First-principles data

rVV10 run on ordered ZrSe0.5Te1.5 (P3m1), +2.4% uniaxial strain along [1-100] finished: density of electronic states g(E) within roughly 0.4 eV on either side of the Fermi level = 0.419 states/eV per atom, energy relative to the unstrained structure = 3.799 meV/atom, axial stress under uniaxial loading (tensile positive) = 1.639 GPa